Calculated properties

| compound | case | method | remark | +2/0 CTL referenced to the VBM of amorphous Si₃N₄ [eV] | 0/-2 CTL referenced to the VBM of amorphous Si₃N₄ [eV] |
|---|---|---|---|---|---|
| phosphorus substituting for a threefold-coordinated silicon atom bonded to three nitrogen atoms close to the interface of SiO₂ on Si₃N₄ | 6.8 Å into the amorphous Si3N4 from interface 1 | HSE06 hybrid DFT | one site in one model; this method missed its lab check | 1.62 | 3.32 |